crystal  symmetry  case  method  shortest Pt–Te separation, defect charge +1 [angstrom]  off-centre displacement of the Pt atom at charge +1 [angstrom]  shortest Pt–Te separation, defect charge 0 [angstrom]  off-centre displacement of the Pt atom at charge 0 [angstrom]  shortest Pt–Te separation, defect charge -1 [angstrom]  off-centre displacement of the Pt atom at charge -1 [angstrom]
BiSbTe₃  P2/m  Pt-on-Bi substitution (Pt_Bi), an ordered alloy  r2SCAN+rVV10  2.74  0.31  2.72  0.27  2.69  0.21